Simulation summary

1. As$_2$TeSe$_2$ (space group No. 12): r²SCAN+rVV10 shear modulus 18 GPa, Young's modulus 45 GPa